Calculated properties

compound & symmetry & case & functional & result \\
\hline
LiNiAl2(110) slab & Fm-3m, No. 225 & 8.3 Å thick film & DFT (PBE) & mean NN distance 2.524 Å; extent of the slab's atomic coordinates along the surface normal 8.477 Å; minimum distance between any two atoms 2.398 Å \\
Ge4SSe3 & Pm, No. 6 & Sb_Ge center (site 1 of 4), 12.5% Sb doping & rev-vdW-DF2 & lattice constant a 4.464 Å; cell length b 3.815 Å; c 10.95 Å; mean dopant-site bond length (CN = 3) 2.813 Å; relative change in mean atomic volume 1.553 % \\